Within GGA-PBEsol, Li5NI2 (space group Immm) is found to have a static relative permittivity of 8.2. Cs2GeF2Cl4 (space group I4/mmm) was studied in r²SCAN+D3(BJ), where its static relative permittivity equals 5.5. Within r²SCAN, strontium gallium oxide (SrGa4O7) (space group C2/c) (uniaxial strain ε = +1.5% along [010]) is found to have a static relative permittivity of 9.7. francium potassium fluoride (FrKF2) (space group R-3m) was studied in GGA-PBEsol, where its static relative permittivity equals 9.1. Within GGA-PBEsol, Au2SbAsS4 (space group P1) (-2% biaxial strain in the (010) plane) (remark: doubtful) is found to have a static relative permittivity of 21.6. ScSF (space group P4/nmm) (in the unit cell of YSF) was studied in GGA-PBEsol (remark: doubtful), where its static relative permittivity equals 71.4. Within r²SCAN, Cs3F2Br (space group P-3m1) ((10-10)-plane biaxial strain: -4.5%) is found to have a static relative permittivity of 7.4. Within r²SCAN, K2TeCl4I2 (space group I4/m) is found to have a static relative permittivity of 8.2. Within r²SCAN, Mg2SiS4 (space group I-42m) is found to have a static relative permittivity of 6.5. Within r²SCAN, beryllium cadmium zinc sulfide (Be2CdZn2S5) (space group R3m) (at 4 GPa) is found to have a static relative permittivity of 8.2. Within r²SCAN, Ba2SSe (space group P4/mmm) is found to have a static relative permittivity of 13.4. 10H-ZnS ((0001)-plane biaxial strain: -0.8%) was studied in r²SCAN, where its static relative permittivity equals 8.4. Experimentally, unstrained ZnS (sphalerite, F-43m) has a static permittivity of 8.3 (mineral). Within r²SCAN+D3(BJ), BaZnOSe (space group P63mc) (on the lattice of BaZnOS) is found to have a static relative permittivity of 9.9. Within GGA-PBEsol, PbCd3Se4 (space group Cm) is found to have a static relative permittivity of 16.4. Within r²SCAN, SrPtTeO6 (space group P312) ((0001)-plane biaxial strain: -1.5%) is found to have a static relative permittivity of 8.5. Within GGA-PBEsol, potassium sodium niobium oxide (KNaNb2O6) (space group R3m) is found to have a static relative permittivity of 60.6. Measurements on K0.5Na0.5NbO3 (alloy, Amm2) find a static permittivity of 420 (ceramic, hot-pressed).